First-principles data

- CoLa$_2$Ba [P$\bar{3}$m1], (11$\bar{2}$0) facet, d$_{slab}$ = 8.1 Å: HSE (remark: doubtful: it includes the strain energy of another functional's geometry) specific surface energy 0.64 J m-2
- CuSc$_3$Mg$_3$Ge$_2$ [P$\bar{6}$2m], (10$\bar{1}$0) facet, d$_{slab}$ = 6.0 Å: PET-OMAD-S (machine-learned potential) specific surface energy 1.33 J m-2
- Ag$_5$Ti$_2$ [I4/mmm], (110) facet, d$_{slab}$ = 4.1 Å: EAM (force field) specific surface energy 1.13 J m-2
- NiCa$_6$Sb$_2$ [P$\bar{6}$2m], (10$\bar{1}$0) facet, d$_{slab}$ = 7.1 Å: LDA (remark: doubtful: it includes the strain energy of another functional's geometry) specific surface energy 0.68 J m-2
- MoVSi [P$\bar{6}$2m], (10$\bar{1}$0) facet, d$_{slab}$ = 17.2 Å: GGA-PBEsol specific surface energy 2.79 J m-2
- TiGdO$_3$ [Pnma], (001) facet, d$_{slab}$ = 8.0 Å: r²SCAN+SOC (remark: doubtful: it includes the strain energy of another functional's geometry) specific surface energy 1.23 J m-2
- AgNO$_3$ [P2$_1$2$_1$2], (001) facet, d$_{slab}$ = 5.1 Å: r²SCAN specific surface energy 0.25 J m-2
- GaPdLa$_2$ [P4/mmm], (110) facet, d$_{slab}$ = 7.7 Å: LDA (remark: doubtful: it includes the strain energy of another functional's geometry) specific surface energy 1.01 J m-2